Hf2N3Ti (P-3m1, #164) | TPSS (remark: doubtful: it includes the strain energy of another functional's geometry) | heat of formation: -1.82 eV/atom
GeSb2SeTe3, 2D slab, biaxially strained in plane by -2.4% | RPBE (remark: doubtful) | VBM depth below vacuum: 4.58 eV